Calculated properties

Formula  Symmetry  Functional  Remark  Pugh ratio (K/G)  Longitudinal elastic wave velocity (vl) [km/s]  S-wave velocity VS [km/s]  Average elastic wave velocity vm [km/s]  Debye temperature [K]  Theoretical minimum κL [W/(m K)]
CaV2Al20  Fd-3m  r2SCAN  metallic, and in good metals electrons carry most of the heat  1.46  7.83  4.69  5.19  609  1.5
VCo7  Fm-3m  r2SCAN  metallic, and in good metals electrons carry most of the heat  1.72  6.04  3.45  3.84  514  1.5